crystal; symmetry; theory; remark; average volume per atom [Å3/atom]
PtTa2; I4/mmm, #139; EAM (force field); doubtful: it relaxed to a cell whose proportions differ from the given one's by over 8%; 16.8